{"compound": "sapphire (Al2O3)", "system": "Al-site Ga complexed with Al-site Mg, charge -1, atom: Mg with 6 O at 1.94 to 2.09 Å, part of the defect", "method": "PBEsol ΔSCF on r2SCAN geometries", "remark": "such values missed their lab check, which had only other elements; the frozen core may make Mg's shifts 10 to 20% too large", "core-level Mg 2p binding-energy shift (relative to Mg on Al's site at charge -1) [eV]": 0.01}